First-principles data

[DFT-r2SCAN] pyrochlore Ca2Ru2O7: ΔE_f = -1.97 eV per atom
[r2SCAN+rVV10] Cu3CrS3 in #148: ΔE_f = -0.46 eV per atom